First-principles data

wurtzite FH4N, S substituting for N, 1 in 6 by LAK (remark: doubtful) → net spin moment of the cell 0.333 μB, largest spin moment on one atom 0.010 μB
monoclinic GeO12Si4Sn (C2) by WC (remark: doubtful: it includes the strain energy of another functional's geometry) → energy of mixing from GeSi2O6 and SnSi2O6 in the C2 structure 2.703 meV/atom
ε-Fe2N-type ditungsten carbide, Ti substituting for W, 5.56% Ti by DFT (r2SCAN) → density of states within about 0.4 eV of the Fermi level 0.483 states/eV per atom
monoclinic yttrium niobate (YNbO4) (P2/c), (001) facet, 5.3 Å film by HSE06@PBE → electron affinity 2.38 eV
monoclinic GaInO3(100) (C2/m), 19.1 Å film by DFT (PBEsol) → surface energy 0.50 J/m²
trigonal Al3As2Sb(11-20) (P3m1), 4.2 Å film by DFT (PBE) → surface energy 0.48 J/m²
AlCl3 (C2/m), sheet, 1 layer by PBE+D4 → electron affinity 2.53 eV
TaMo (Cmmm), (100) surface, 6.4 Å film by DFT (PBE) → work function 3.87 eV
GaAl2P3 (Imm2), (010) surface, 11.6 Å film by PW91 → ionization potential 5.61 eV
orthorhombic ordered MoSe0.5Te1.5 (Pmn21), nanosheet, 2 layers by hybrid DFT (HSE06) → theoretical band gap 1.32 eV
orthorhombic silver copper sulfide (AgCuS) (Cmcm), (100) facet, 3.9 Å film by DFT (PBE) → electron affinity 2.96 eV
monoclinic BiCl4Li (C2/m), nanosheet, 1 layer by r2SCAN+rVV10 → electron affinity 4.46 eV
NbMo2 (P-3m1), (10-10) surface, 10.5 Å film by DFT (PBE) (remark: doubtful: it includes the strain energy of another functional's geometry) → surface energy 2.51 J/m²
rock-salt NaF (Fm-3m), (001) surface, 9.4 Å film by rSCAN → theoretical smallest direct gap 6.504 eV [lab value: bulk NaF (Fm-3m): band gap 11.5 eV]
cubic AgSe (F-43m), neutral Se-on-Ag antisite, 32-atom cell by DFT (PBE) → mean outward shift of the defect site's first shell of neighbours -0.029 Å, largest shift of a host atom 0.065 Å
trigonal lanthanum yttrium oxide (LaYO3) (P3m1), (11-20) facet, 5.7 Å film by rev-vdW-DF2 → ionization potential 3.99 eV
D023 ZrAl3 (I4/mmm), (100) surface, 4.0 Å film by DFT (PBE) → work function 3.93 eV [lab value: ZrAl3 (phase not stated): work function 3.31 eV (1400 K, approximate)]
3R-silver indium oxide(11-20), 8.2 Å film by DFT (PBEsol) → electron affinity 4.62 eV
monoclinic ordered Cd0.8Hg0.2S (Cm), neutral Hg-on-Cd antisite (site 4 of 4), 30-atom cell by r2SCANh → theoretical widest gap near the Fermi level 1.369 eV, theoretical gap between filled and empty levels 1.369 eV
Sr4SeS3 (Pm-3m) by DFT (r2SCAN) → formation energy -2.43 eV per atom
sodium hexafluoroarsenate (NaAsF6), thin (001)-oriented layer, about 8 Å thick (on the ordered crystal's own axes) by LAK → ionization potential 10.50 eV
cubic AgNaO(110) (F-43m), 9.9 Å film by RPBE → surface energy 0.27 J/m²
CoNi2Si6 (Immm), neutral Co vacancy, 36-atom cell, from the pure elements by DFT (PBEsol) → formation energy 3.31 eV
Sb2Se2Te (R3m) by r2SCAN+D3(BJ) → theoretical smallest direct gap 0.530 eV
GeSb2STe3 (R3m) by DFT-LDA (remark: doubtful: the gap is so narrow that the bands may be crossed or inverted) → theoretical band gap 0.02 eV
monoclinic Al2Ga3InN6 (Cm), O substituting for N (site 1 of 6), 1 in 12 by DFT (PBE) → substitution energy -1.29 eV
monoclinic CoCrSi2(001) (P21), 4.5 Å film by DFT (r2SCAN) → work function 4.10 eV
H2P2ZrO6 (P-3m1) by HSE06@PBE → theoretical smallest direct gap 6.338 eV
Mo2SSe2Te, nanosheet by DFT (r2SCAN) → energy of mixing from Mo2S3Te and Mo2Se3Te as such sheets 1.626 meV/atom
gold (Au), (001) facet, 8.2 Å film by optB88-vdW → work function 5.40 eV [lab value: work function 5.47 eV (fcc, single crystal, (001) face)]
CrTaSe4 (Pmn21) by DFT (PBE) → density of states within about 0.4 eV of the Fermi level 0.310 states/eV per atom, spin polarisation near the Fermi level 14.32 %, largest spin moment on one atom 3.076 μB
rhombohedral thallium arsenic selenide (Tl3AsSe3) (R3m) by PBE0 → theoretical widest gap near the Fermi level 2.132 eV, theoretical gap between filled and empty levels 2.132 eV [lab value: band gap 1.3 eV]